Crystal  Space group  Case  Functional  Result
cubic Ag3 Se4 Te1  Pm-3m  ordered C2/m structure with 50% unlike-atom pairs  DFT-r2SCAN  density 7.225 g/cm³; mean distance to the nearest neighbour 2.804 Å; lattice constant a 5.607 Å
PuSb  P4/mmm  -  MACE-MPA-0 (machine-learned potential)  energy relative to the Pm-3m structure -11.94 meV/atom
tetragonal O2 Y1  P4_2/mnm  -  TASK  density of states within about 0.2 eV of the Fermi level 1.779 states/eV per atom
cubic Ag3 F1 O4 S1  P-43m  -3.6% (001) biaxial strain  HLE17  electron effective mass 0.51 electron masses
tetragonal Co3 Ni9 O16  P-4m2  -  DFT-r2SCAN  largest spin moment on one atom 2.920 μB
orthorhombic C1 N1 Na1 O1  Cmcm  at the lattice parameters of AgNCO  GW (G₀W₀@r2SCAN)  calculated band gap 8.37 eV
tetragonal Al4 Au3 Ru1  P4/mmm  at the lattice parameters of RuPt3Al4  DFT-HSE06  density of states within about 0.2 eV of the Fermi level 0.309 states/eV per atom
tetragonal Co1 Hf4 P1  P4/mcc  uniaxial strain ε = -1.5% along [001]  LAK  density of states within about 0.4 eV of the Fermi level 0.839 states/eV per atom
tetragonal F5 Fe1 Tl2  P4/mmm  -  DFT-r2SCAN  largest spin moment on one atom 4.213 μB
orthorhombic Ga2 O5 Sr2  Immm  -  MACE-MPA-0 (machine-learned potential)  volume 21.5 Å³ per atom
orthorhombic Ir1 Mn1 Zr1  Imma  under biaxial strain of +1.5% in the (001) plane, other dimensions fixed  DFT-PBEsol  density of states within about 0.2 eV of the Fermi level 1.005 states/eV per atom; largest spin moment on one atom 2.324 μB; energy relative to the unstrained cell 9.414 meV/atom; mean in-plane stress, positive in tension 6.451 GPa
Co3Ni2Cu2  R3m  at 3 GPa  MS-B86bl  density of states within about 0.2 eV of the Fermi level 0.737 states/eV per atom; spin polarisation near the Fermi level -59.79 %; largest spin moment on one atom 1.824 μB
orthorhombic ordered Ba0.25Sr0.75O2  Pmm2  [001]–[100] shear strain: +2.25%  DFT-r2SCAN  reflectance at 589 nm 7.193 %; refractive index at 589 nm 1.733; extinction coefficient at 589 nm 0.000; refractive index at 193 nm 1.974; extinction coefficient at 193 nm 0.147
tetragonal Nb1 Ru2 V3  P4/mmm  -  SCAN+rVV10  density of states within about 0.2 eV of the Fermi level 0.977 states/eV per atom
orthorhombic Ga2 Hf1 O5  Cmcm  -  DFT-HSE06  calculated smallest direct gap 5.243 eV; median energy of the optical transitions 11.33 eV
orthorhombic Hf2 Nb1 O8 Ti1  C222  -  DFT-r2SCAN  formation energy -3.38 eV per atom